First-principles data

crystal	symmetry	case	functional	remark	ionization potential (IP) [eV]
C<sub>2</sub>CoN<sub>7</sub>Sr<sub>6</sub>	P2<sub>1</sub>2<sub>1</sub>2, no. 18	(110) facet, outermost layer Sr, subsurface N, from the bulk band edges	DFT (r2SCAN)	The ionisation energy lies outside the usual range, so it may be wrong	1.77